First-principles data

KCdSbCl₆ (space group P312, No. 149), neutral interstitial K, supercell size: 27 atoms
functional: r2SCAN meta-GGA
remark: doubtful: two programs disagree under PBEsol
total spin magnetic moment of the cell: 1 μB
maximum local spin moment: 0.481 μB

HfCuZn (11-20) (space group P-6m2, No. 187), 12.8 Å slab
functional: HSE06 hybrid DFT
mean density of states in a window of roughly ±0.2 eV centred on EF: 0.651 states/eV per atom

LaTi₂Ir₂ (space group I4/mmm, No. 139), neutral La vacancy, pure-element reservoirs, 25-atom supercell
functional: DFT (PBEsol)
E_form: 4.14 eV

Ga2Al4N3As3 (space group P3m1), Hg substituting for Al (next to 4 As), 1 in 12
functional: r2SCAN meta-GGA
substitution energy E_sub: 1.87 eV